Calculated properties

r2SCAN with HSE06 band edges predicts that Mg incorporated on the Al sublattice in Sr$_6$Y$_2$Al$_4$O$_{15}$ (space group C2, no. 5) (site 4c at 0.19 0.05 0.76) has a ZPL (e⁻ capture at q = 0) of 4.39 eV, a Franck–Condon relaxation energy on electron trapping by the 0 charge state of 1.48 eV, an average vibrational quantum for electron capture by a centre of charge 0 of 53 meV, a lower bound on the electron–phonon coupling strength (Huang–Rhys S) for electron capture at defect charge 0 of 27.8, a classical barrier height E$_b$ for radiationless electron capture at defect charge 0 of 1.43 eV and an emission maximum assuming radiative electron capture by a center of charge 0 of 2.91 eV.